- outward diffusion of O at the Cu(100) surface, the most weakly bound atom of an adsorbed layer of 5.1 O atoms/nm² (3 per cell), with the others left on the surface, from its most stable site up to 2.15 Å deep to that on the surface: rev-vdW-DF2 + harmonic transition-state theory (remark: not checked against measurements) common logarithm of the first-order rate constant (s⁻¹) at 200 °C 8.1, common logarithm of the first-order rate constant (s⁻¹) at 300 °C 8.9, common logarithm of the first-order rate constant (s⁻¹) at 400 °C 9.5
- the aqueous cleavage of the Ge-Si bond of Ge(SiH3)(OH)2-SiH3 (a cluster model of SiGe) by HF, 6 further explicit waters, etchant at 1 mol/L, associative path: ωB97M-V/C-PCM//B3LYP-D4 (remark: this method missed its lab check; ωB97M-V's barriers for Ge and SiGe are far above those from measured etch rates) Gibbs free energy barrier at 25 °C (largest rise from the reactants or any preceding minimum) 148.9 kJ mol⁻¹, log10(k_Eyring/s⁻¹) per bond at 25 °C with 1 mol/L etchant -13.3
- In-Ga-O in the amorphous phase (In:Ga at. ratio 3:1), O atom (bonded to 3 In; 1.73 Å from the defect) at interstitial H (charge +1; as a hydroxyl; nearest metals Ga at 2.4 Å, In at 2.6 Å, In at 2.7 Å, In at 2.9 Å and In at 3.1 Å): r²SCAN (remark: such values missed their lab check; a learned potential made the glass) C_Q(¹⁷O) 3.88 MHz, ηQ 0.72
- amorphous HfO2 with a surface OH density of 6.7 nm⁻², band of the antisymmetric Hf-O stretch of OH bonded to two Hf (mixed with the bend of OH bonded to two Hf; the higher in wavenumber of 2 such; one mode per cell) at the reacting site before the step O-HfCl3* + H2O → O-HfCl2(OH)* + HCl (earlier: HfCl4 binds at O-H and loses Cl as HCl), 1.2 nm² cell: GGA-PBEsol (remark: such values missed their lab check in r2SCAN+rVV10; one small patch, and a learned potential made the glass; less sure, as it couples to atoms that were held) band position (harmonic approximation) 611 cm⁻¹
- (101) face of α-cristobalite (SiO2) bearing 4.9 single silanols (≡Si–OH) per square nanometre, reaction O-Sn(NMe2)3* + H2O2 → O-Sn(NMe2)2(OOH)* + HNMe2 (co-reactant's ligand exchange; following O-H* + Sn(NMe2)4 → O-Sn(NMe2)3* + HNMe2; the grafted Sn is bonded to one O of the surface), 1.63 nm² cell: r²SCAN+rVV10 E_HOMO (slab, vs. vacuum, after reaction, any gas product removed) -5.97 eV, position of the reacted slab's lowest empty electronic state relative to E_vac after release of any product gas -2.52 eV, change in slab dipole per cell along the outward normal from before to after the step, once any volatile product has left 0.03 e Å
- rhodium (100) surface with adsorbed SiH, 1.16 nm² cell: r²SCAN+rVV10//rev-vdW-DF2 (remark: lies above a mixture of thinner and denser layers in rev-vdW-DF2) average formation energy per adsorbate at a coverage of 2.6 nm⁻², relative to gas-phase SiH4 and H2 -2.84 eV
- reaction CH3OH* + O* → CH3O* + OH* on Ru(10-15) precovered with 8.9 O per nm², 1.35 nm² cell: harmonic transition-state theory on r²SCAN+rVV10//rev-vdW-DF2 (remark: the same calculation in rev-vdW-DF2 missed its lab check on clean surfaces' barriers; the layer rearranges into a higher form than its reference, and a lower one may exist; the search may have missed a lower arrangement of the layer) base-10 logarithm of the per-site reverse rate constant in s⁻¹ at 300 °C and unit coverages 9.9
- 3C-silicon carbide, Rh_Si, 3C polytype, charge -1, spin 1, about Cs symmetry, nucleus: C with 4 Si at 1.88 to 1.90 Å, 4.76 Å from the atom with the most spin, mean of 4 alike, the higher in isotropic coupling's size of 2 such: HSE (remark: the ground state is unsure) isotropic ¹³C hyperfine coupling constant 7.08 MHz, axial component b of the carbon-13 hyperfine tensor (A∥ = a + 2b) 0.45 MHz, ∫(ρ↑ − ρ↓) dV over the atom's Voronoi cell 0.009 electrons, atomic s spin population ρs (PAW sphere) 0.002 electrons, PAW-sphere p spin population of the atom 0.004 electrons
- the gas-phase reaction GaMe2(O2CH) → GaMe2 + O2CH: CCSD(T)//PBE0-D3(BJ) (remark: not checked against measurements; a large T1 diagnostic; the program warned about an electronic state) DH_298 (bond dissociation enthalpy) 504.8 kJ mol⁻¹
- cubic aluminum arsenide, (O_As–O_As) defect complex, charge +2, C2v symmetry, local vibrational mode: the 9th highest of 10 found about its light atoms, in a phonon gap: r²SCAN (remark: further local modes may be missing) mode kinetic energy fraction on Al at 1.94 Å from the defect O atom (3rd highest value among 4 such neighbors) 0.03, E_kin(atom)/E_kin(mode) for Al at 1.94 Å from the defect O (rank 4 of 4 such atoms, largest share first) 0.03
- aqueous-phase deprotonation [Ru(C2H8N2)2(H2O)2]³⁺ → [Ru(C2H8N2)2(OH)(H2O)]²⁺ + H⁺, ligand, in any protonation state: ethylenediamine: ωB97M-V/SMD//B3LYP-D4 with 12 explicit outer waters (remark: this method missed its lab check; the method's mean absolute error on like measurements is 1.6 log units) −log₁₀ Ka (T = 25 °C) 1.2, standard Gibbs free energy of reaction at 25 °C 7.0 kJ mol⁻¹
- wurtzite aluminum nitride, (Be_Al–Y_Al) defect complex, charge 0, spin 1/2, about C1 symmetry, nucleus: Al with 4 N at 1.88 to 1.90 Å, 4.37 Å from the atom with the most spin: DD-PBE0 on HSE06 geometries (remark: the isotropic part lacks core polarization) isotropic component of the aluminum-27 hyperfine interaction 15.8 MHz, ²⁷Al anisotropic hyperfine constant b (A∥ = a + 2b) 3.98 MHz
- a-In–Ga–Zn–O with cation ratio In:Ga:Zn = 2:3:1, In atom (with a share of the trapped electrons; neighbours O at 2.18, 2.25, 2.25, 2.37 and 2.42 Å; nearest metal Ga at 2.65 Å; 5.7 Å from the defect) at interstitial H (charge -1; as a hydroxyl; nearest metals Ga at 2.3 Å, Ga at 2.4 Å, In at 2.7 Å, In at 2.8 Å and In at 3.0 Å): LAK on r²SCAN geometries (remark: such values missed their lab check, which had only other elements; a learned potential made the glass; metals trap two of the electrons, and in HSE06 such forms are almost never as stable as charge +1; includes a lasting rearrangement of the glass) QCC C_Q for In-115 -234 MHz, ηQ 0.42
- In-Ga-O in the amorphous phase (In:Ga at. ratio 1:5), O atom (bonded to 1 In and 2 Ga; 2.76 Å from the defect) at an O vacancy (charge 0; the missing O was bonded to 1 In and 2 Ga; nearest metals Ga at 1.4 Å, In at 1.7 Å, Ga at 2.6 Å, Ga at 3.5 Å and Ga at 3.5 Å): LAK on r²SCAN geometries (remark: such values missed their lab check; a learned potential made the glass; includes a lasting rearrangement of the glass) C_Q(¹⁷O) 4.18 MHz
- transfer of an H atom from adsorbed Mo((CH3)3CN)2(N(CH3)2)2 to the Mo(110) surface, giving Mo(CH3C(CH2)(CH3)N)((CH3)3CN)(N(CH3)2)2* + H*, with 14.3 Al atoms per nm² already adsorbed, 1.75 nm² cell: rev-vdW-DF2 (remark: this method missed its lab check on clean surfaces' barriers) ETS − EIS, with the adsorbed reactant as initial state 1.20 eV, apparent activation energy relative to the gas-phase reactant -0.87 eV, ΔETS relative to the clean surface (gas-phase reference for both) 3.05 eV
- initially bare GaN(10-10) with 2.0 N per nm² removed and 3 Br put in place of each, 0.99 nm² cell: RPBE//r²SCAN+rVV10 ΔV_vac relative to the unmodified surface, referenced to the bulk-like potential in the slab interior 1.22 eV